DFT results

formula  space group  method  heat of formation [eV per atom]
Cu₂CoCa  R3m  PET-OMat-S (machine-learned potential)  0.1
PtNiCa₂N  P4/mmm  mBEEF  -0.7